Calculated properties

crystal  space group  system  theory  remark  result
rhombohedral Ta<sub>6</sub>Zn<sub>7</sub>  R-3m  r2SCAN structure  r2SCAN with spin–orbit coupling + Boltzmann transport with a constant mean free path  the same calculation in r2SCAN missed its lab check  295 K ordinary Hall coeff. (low field, B along a, − for electrons, + for holes) 1.83 ×10⁻¹⁰ m³/C; normal Hall coefficient at 295 K in a weak magnetic field parallel to c (negative for n-type conduction) -35.4 ×10⁻¹⁰ m³/C; direction-averaged ordinary low-field Hall coefficient R<sub>H</sub> at 295 K (negative for electrons) -10.6 ×10⁻¹⁰ m³/C
hexagonal LaPdTl  P-62m  r2SCAN structure  PBEsol + Boltzmann transport with a constant mean free path  the same calculation in r2SCAN missed its lab check; so anisotropic that a polycrystal's value can lie far from the mean  295 K ordinary Hall coeff. (low field, B along a, − for electrons, + for holes) 0.595 ×10⁻¹⁰ m³/C; normal Hall coefficient at 295 K in a weak magnetic field parallel to c (negative for n-type conduction) 13.5 ×10⁻¹⁰ m³/C; direction-averaged ordinary low-field Hall coefficient R<sub>H</sub> at 295 K (negative for electrons) 4.91 ×10⁻¹⁰ m³/C
tetragonal Ca<sub>4</sub>In<sub>2</sub>N  I4<sub>1</sub>/amd  r2SCAN structure  HSE06 + Boltzmann transport with a constant relaxation time  the same calculation in r2SCAN missed its lab check on Hall coefficients for a constant mean free path; so anisotropic that a polycrystal's value can lie far from the mean  295 K ordinary Hall coeff. (low field, B along a, − for electrons, + for holes) 11.2 ×10⁻¹⁰ m³/C; normal Hall coefficient at 295 K in a weak magnetic field parallel to c (negative for n-type conduction) 3.91 ×10⁻¹⁰ m³/C; direction-averaged ordinary low-field Hall coefficient R<sub>H</sub> at 295 K (negative for electrons) 8.75 ×10⁻¹⁰ m³/C
CPbTi<sub>2</sub> MAX phase  -  r2SCAN structure  PBEsol + Boltzmann transport with a constant relaxation time  the same calculation in r2SCAN missed its lab check on Hall coefficients for a constant mean free path; so anisotropic that a polycrystal's value can lie far from the mean  295 K ordinary Hall coeff. (low field, B along a, − for electrons, + for holes) -5.49 ×10⁻¹⁰ m³/C; normal Hall coefficient at 295 K in a weak magnetic field parallel to c (negative for n-type conduction) -2.31 ×10⁻¹⁰ m³/C; direction-averaged ordinary low-field Hall coefficient R<sub>H</sub> at 295 K (negative for electrons) -4.43 ×10⁻¹⁰ m³/C
Ni2TiSn  Fm-3m  r2SCAN structure  r2SCAN + Boltzmann transport with a constant relaxation time  this method missed its lab check on Hall coefficients for a constant mean free path; the lattice has imaginary phonons at 295 K in one or more functionals  low-field Hall coefficient R<sub>0</sub> at T = 295 K 1.81 ×10⁻¹⁰ m³/C
FeSi-type RhSn  -  r2SCAN structure  r2SCAN + Boltzmann transport with a constant mean free path  this method missed its lab check; the mean Hall coefficient's sign depends on the scattering that is assumed  low-field Hall coefficient R<sub>0</sub> at T = 295 K 23.0 ×10⁻¹⁰ m³/C
cubic Li<sub>2</sub>PdSb  F-43m  r2SCAN structure  r2SCAN + Boltzmann transport with a constant relaxation time  this method missed its lab check on Hall coefficients for a constant mean free path  low-field Hall coefficient R<sub>0</sub> at T = 295 K 2.22 ×10⁻¹⁰ m³/C
HgTaS2  R-3m  r2SCAN structure  r2SCAN with spin–orbit coupling + Boltzmann transport with a constant mean free path  the same calculation in r2SCAN missed its lab check; without dispersion, so weakly bound layers or chains may lie too far apart; the lattice has imaginary phonons at 295 K in one or more functionals; so anisotropic that a polycrystal's value can lie far from the mean  295 K ordinary Hall coeff. (low field, B along a, − for electrons, + for holes) -2.47 ×10⁻¹⁰ m³/C; normal Hall coefficient at 295 K in a weak magnetic field parallel to c (negative for n-type conduction) -3.31 ×10⁻¹⁰ m³/C; direction-averaged ordinary low-field Hall coefficient R<sub>H</sub> at 295 K (negative for electrons) -2.75 ×10⁻¹⁰ m³/C
trigonal Cu<sub>2</sub>P<sub>2</sub>Zr  P-3m1  r2SCAN structure  r2SCAN + Boltzmann transport with a constant relaxation time  this method missed its lab check on Hall coefficients for a constant mean free path; the mean Hall coefficient's sign depends on the scattering that is assumed  295 K ordinary Hall coeff. (low field, B along a, − for electrons, + for holes) -4.51 ×10⁻¹⁰ m³/C; normal Hall coefficient at 295 K in a weak magnetic field parallel to c (negative for n-type conduction) 22.1 ×10⁻¹⁰ m³/C; direction-averaged ordinary low-field Hall coefficient R<sub>H</sub> at 295 K (negative for electrons) 4.36 ×10⁻¹⁰ m³/C
hexagonal YZn<sub>5</sub>  P6/mmm  r2SCAN structure  HSE06 + Boltzmann transport with a constant mean free path  the same calculation in r2SCAN missed its lab check  295 K ordinary Hall coeff. (low field, B along a, − for electrons, + for holes) 1.95 ×10⁻¹⁰ m³/C; normal Hall coefficient at 295 K in a weak magnetic field parallel to c (negative for n-type conduction) 2.34 ×10⁻¹⁰ m³/C; direction-averaged ordinary low-field Hall coefficient R<sub>H</sub> at 295 K (negative for electrons) 2.08 ×10⁻¹⁰ m³/C
L12 ScIr3  Pm-3m  r2SCAN structure  LAK + Boltzmann transport with a constant mean free path  the same calculation in r2SCAN missed its lab check  low-field Hall coefficient R<sub>0</sub> at T = 295 K 0.550 ×10⁻¹⁰ m³/C
rhombohedral Ag<sub>4</sub>Sb<sub>2</sub>Sr  R-3m  r2SCAN structure  r2SCAN with spin–orbit coupling + Boltzmann transport with a constant relaxation time  the same calculation in r2SCAN missed its lab check on Hall coefficients for a constant mean free path; the mean Hall coefficient's sign depends on the scattering that is assumed  295 K ordinary Hall coeff. (low field, B along a, − for electrons, + for holes) -26.9 ×10⁻¹⁰ m³/C; normal Hall coefficient at 295 K in a weak magnetic field parallel to c (negative for n-type conduction) 45.2 ×10⁻¹⁰ m³/C; direction-averaged ordinary low-field Hall coefficient R<sub>H</sub> at 295 K (negative for electrons) -2.84 ×10⁻¹⁰ m³/C
hexagonal Ga<sub>3</sub>Hf<sub>3</sub>Nb<sub>2</sub>  P6<sub>3</sub>/mcm  r2SCAN structure  PBEsol + Boltzmann transport with a constant mean free path  the same calculation in r2SCAN missed its lab check; a component's sign depends on the scattering that is assumed  295 K ordinary Hall coeff. (low field, B along a, − for electrons, + for holes) -8.54 ×10⁻¹⁰ m³/C; normal Hall coefficient at 295 K in a weak magnetic field parallel to c (negative for n-type conduction) -4.62 ×10⁻¹⁰ m³/C; direction-averaged ordinary low-field Hall coefficient R<sub>H</sub> at 295 K (negative for electrons) -7.23 ×10⁻¹⁰ m³/C
cubic Ga<sub>12</sub>Lu<sub>4</sub>Ni  Im-3m  r2SCAN structure  LAK + Boltzmann transport with a constant relaxation time  the same calculation in r2SCAN missed its lab check on Hall coefficients for a constant mean free path; the mean Hall coefficient's sign depends on the scattering that is assumed  low-field Hall coefficient R<sub>0</sub> at T = 295 K -7.72 ×10⁻¹⁰ m³/C
tetragonal CaCo<sub>2</sub>Si<sub>2</sub>  I4/mmm  r2SCAN structure  PBEsol + Boltzmann transport with a constant mean free path  the same calculation in r2SCAN missed its lab check  295 K ordinary Hall coeff. (low field, B along a, − for electrons, + for holes) 1.58 ×10⁻¹⁰ m³/C; normal Hall coefficient at 295 K in a weak magnetic field parallel to c (negative for n-type conduction) -5.02 ×10⁻¹⁰ m³/C; direction-averaged ordinary low-field Hall coefficient R<sub>H</sub> at 295 K (negative for electrons) -0.616 ×10⁻¹⁰ m³/C
cubic Ir<sub>7</sub>Sc<sub>4</sub>Si<sub>6</sub>  Im-3m  r2SCAN structure  r2SCAN + Boltzmann transport with a constant relaxation time  this method missed its lab check on Hall coefficients for a constant mean free path; the mean Hall coefficient's sign depends on the scattering that is assumed  low-field Hall coefficient R<sub>0</sub> at T = 295 K -1.82 ×10⁻¹⁰ m³/C
orthorhombic CaSn  Cmcm  axes c < a < b  r2SCAN + Boltzmann transport with electron-phonon scattering  this method missed its lab check on Hall coefficients for a constant mean free path  295 K ordinary Hall coeff. (low field, B along a, − for electrons, + for holes) -11.5 ×10⁻¹⁰ m³/C; low-field ordinary Hall constant at 295 K for a field applied along the b direction (positive if hole-like) 8.89 ×10⁻¹⁰ m³/C; normal Hall coefficient at 295 K in a weak magnetic field parallel to c (negative for n-type conduction) -0.401 ×10⁻¹⁰ m³/C; direction-averaged ordinary low-field Hall coefficient R<sub>H</sub> at 295 K (negative for electrons) -0.995 ×10⁻¹⁰ m³/C
rhombohedral Au<sub>6</sub>Sr<sub>2</sub>Zn<sub>3</sub>  R-3c  r2SCAN structure  r2SCAN + Boltzmann transport with a constant relaxation time  this method missed its lab check on Hall coefficients for a constant mean free path; the mean Hall coefficient's sign depends on the scattering that is assumed  295 K ordinary Hall coeff. (low field, B along a, − for electrons, + for holes) -1.02 ×10⁻¹⁰ m³/C; normal Hall coefficient at 295 K in a weak magnetic field parallel to c (negative for n-type conduction) 2.82 ×10⁻¹⁰ m³/C; direction-averaged ordinary low-field Hall coefficient R<sub>H</sub> at 295 K (negative for electrons) 0.259 ×10⁻¹⁰ m³/C
Ru2B3  P63/mmc  r2SCAN structure  LAK + Boltzmann transport with a constant mean free path  the same calculation in r2SCAN missed its lab check; a component's sign depends on the scattering that is assumed  295 K ordinary Hall coeff. (low field, B along a, − for electrons, + for holes) 3.83 ×10⁻¹⁰ m³/C; normal Hall coefficient at 295 K in a weak magnetic field parallel to c (negative for n-type conduction) -1.18 ×10⁻¹⁰ m³/C; direction-averaged ordinary low-field Hall coefficient R<sub>H</sub> at 295 K (negative for electrons) 2.16 ×10⁻¹⁰ m³/C
tetragonal In<sub>2</sub>Pd<sub>8</sub>Se  P4/mmm  r2SCAN structure  PBEsol + Boltzmann transport with a constant relaxation time  the same calculation in r2SCAN missed its lab check on Hall coefficients for a constant mean free path  295 K ordinary Hall coeff. (low field, B along a, − for electrons, + for holes) 2.99 ×10⁻¹⁰ m³/C; normal Hall coefficient at 295 K in a weak magnetic field parallel to c (negative for n-type conduction) 4.97 ×10⁻¹⁰ m³/C; direction-averaged ordinary low-field Hall coefficient R<sub>H</sub> at 295 K (negative for electrons) 3.65 ×10⁻¹⁰ m³/C
CsC8  P6/mmm  r2SCAN structure  r2SCAN with spin–orbit coupling + Boltzmann transport with a constant relaxation time  the same calculation in r2SCAN missed its lab check on Hall coefficients for a constant mean free path; so anisotropic that a polycrystal's value can lie far from the mean  295 K ordinary Hall coeff. (low field, B along a, − for electrons, + for holes) -5.03 ×10⁻¹⁰ m³/C; normal Hall coefficient at 295 K in a weak magnetic field parallel to c (negative for n-type conduction) 2.55 ×10⁻¹⁰ m³/C; direction-averaged ordinary low-field Hall coefficient R<sub>H</sub> at 295 K (negative for electrons) -2.50 ×10⁻¹⁰ m³/C
orthorhombic As<sub>2</sub>BaPd  Cmcm  r2SCAN structure, axes c < a < b  r2SCAN with spin–orbit coupling + Boltzmann transport with a constant mean free path  the same calculation in r2SCAN missed its lab check; may not be converged; so anisotropic that a polycrystal's value can lie far from the mean  295 K ordinary Hall coeff. (low field, B along a, − for electrons, + for holes) -8.03 ×10⁻¹⁰ m³/C; low-field ordinary Hall constant at 295 K for a field applied along the b direction (positive if hole-like) 2.76 ×10⁻¹⁰ m³/C; normal Hall coefficient at 295 K in a weak magnetic field parallel to c (negative for n-type conduction) 15.3 ×10⁻¹⁰ m³/C; direction-averaged ordinary low-field Hall coefficient R<sub>H</sub> at 295 K (negative for electrons) 3.34 ×10⁻¹⁰ m³/C
CsCl-type LiPd  -  r2SCAN structure  LAK + Boltzmann transport with a constant mean free path  the same calculation in r2SCAN missed its lab check  low-field Hall coefficient R<sub>0</sub> at T = 295 K -1.56 ×10⁻¹⁰ m³/C
B2 AlPd  Pm-3m  r2SCAN structure  HSE06 + Boltzmann transport with a constant relaxation time  the same calculation in r2SCAN missed its lab check on Hall coefficients for a constant mean free path  low-field Hall coefficient R<sub>0</sub> at T = 295 K 0.448 ×10⁻¹⁰ m³/C
Li3Pb  Fm-3m  r2SCAN structure  r2SCAN + Boltzmann transport with a constant mean free path  this method missed its lab check  low-field Hall coefficient R<sub>0</sub> at T = 295 K 2.46 ×10⁻¹⁰ m³/C
antifluorite Ir<sub>2</sub>P  -  r2SCAN structure  LAK + Boltzmann transport with a constant relaxation time  the same calculation in r2SCAN missed its lab check on Hall coefficients for a constant mean free path; the lattice has imaginary phonons at 295 K in one or more functionals  low-field Hall coefficient R<sub>0</sub> at T = 295 K 1.52 ×10⁻¹⁰ m³/C
tetragonal Ag<sub>2</sub>Sc  I4/mmm  -  RPBE + Boltzmann transport with electron-phonon scattering  the same calculation in r2SCAN missed its lab check on Hall coefficients for a constant mean free path  295 K ordinary Hall coeff. (low field, B along a, − for electrons, + for holes) -2.66 ×10⁻¹⁰ m³/C; normal Hall coefficient at 295 K in a weak magnetic field parallel to c (negative for n-type conduction) 1.48 ×10⁻¹⁰ m³/C; direction-averaged ordinary low-field Hall coefficient R<sub>H</sub> at 295 K (negative for electrons) -1.28 ×10⁻¹⁰ m³/C; phonon-limited Hall mobility at 295 K from direction-averaged transport coefficients 13 cm2/V·s
LuPd2Ge  Pnma  r2SCAN structure, axes c < b < a  r2SCAN + Boltzmann transport with a constant mean free path  this method missed its lab check; the bands' parts of the mean Hall coefficient nearly cancel, so unequal scattering could change even its sign  295 K ordinary Hall coeff. (low field, B along a, − for electrons, + for holes) -2.08 ×10⁻¹⁰ m³/C; low-field ordinary Hall constant at 295 K for a field applied along the b direction (positive if hole-like) -2.42 ×10⁻¹⁰ m³/C; normal Hall coefficient at 295 K in a weak magnetic field parallel to c (negative for n-type conduction) -10.8 ×10⁻¹⁰ m³/C; direction-averaged ordinary low-field Hall coefficient R<sub>H</sub> at 295 K (negative for electrons) -5.11 ×10⁻¹⁰ m³/C
orthorhombic LuNiSn<sub>4</sub>  Cmmm  r2SCAN structure, axes a < c < b  LAK + Boltzmann transport with a constant relaxation time  the same calculation in r2SCAN missed its lab check on Hall coefficients for a constant mean free path; a component's sign depends on the scattering that is assumed; so anisotropic that a polycrystal's value can lie far from the mean  295 K ordinary Hall coeff. (low field, B along a, − for electrons, + for holes) 9.80 ×10⁻¹⁰ m³/C; low-field ordinary Hall constant at 295 K for a field applied along the b direction (positive if hole-like) -0.592 ×10⁻¹⁰ m³/C; normal Hall coefficient at 295 K in a weak magnetic field parallel to c (negative for n-type conduction) 8.91 ×10⁻¹⁰ m³/C; direction-averaged ordinary low-field Hall coefficient R<sub>H</sub> at 295 K (negative for electrons) 6.04 ×10⁻¹⁰ m³/C
trigonal Al<sub>2</sub>Ge<sub>2</sub>Y  P-3m1  r2SCAN structure  r2SCAN + Boltzmann transport with a constant mean free path  this method missed its lab check; so anisotropic that a polycrystal's value can lie far from the mean  295 K ordinary Hall coeff. (low field, B along a, − for electrons, + for holes) -7.38 ×10⁻¹⁰ m³/C; normal Hall coefficient at 295 K in a weak magnetic field parallel to c (negative for n-type conduction) -1.33 ×10⁻¹⁰ m³/C; direction-averaged ordinary low-field Hall coefficient R<sub>H</sub> at 295 K (negative for electrons) -5.36 ×10⁻¹⁰ m³/C
orthorhombic Al<sub>4</sub>OSi<sub>6</sub>Sr<sub>10</sub>  Immm  r2SCAN structure, axes a < b < c  HSE06 + Boltzmann transport with a constant mean free path  the same calculation in r2SCAN missed its lab check; the mean Hall coefficient's sign depends on the scattering that is assumed; so anisotropic that a polycrystal's value can lie far from the mean; numerically unsure, as it hardly conducts in one direction  295 K ordinary Hall coeff. (low field, B along a, − for electrons, + for holes) -135 ×10⁻¹⁰ m³/C; low-field ordinary Hall constant at 295 K for a field applied along the b direction (positive if hole-like) 0.143 ×10⁻¹⁰ m³/C; normal Hall coefficient at 295 K in a weak magnetic field parallel to c (negative for n-type conduction) -0.263 ×10⁻¹⁰ m³/C; direction-averaged ordinary low-field Hall coefficient R<sub>H</sub> at 295 K (negative for electrons) -44.9 ×10⁻¹⁰ m³/C
tetragonal Cu<sub>2</sub>LuSi<sub>2</sub>  I4/mmm  r2SCAN structure  HSE06 + Boltzmann transport with a constant relaxation time  the same calculation in r2SCAN missed its lab check on Hall coefficients for a constant mean free path  295 K ordinary Hall coeff. (low field, B along a, − for electrons, + for holes) 1.22 ×10⁻¹⁰ m³/C; normal Hall coefficient at 295 K in a weak magnetic field parallel to c (negative for n-type conduction) 0.082 ×10⁻¹⁰ m³/C; direction-averaged ordinary low-field Hall coefficient R<sub>H</sub> at 295 K (negative for electrons) 0.839 ×10⁻¹⁰ m³/C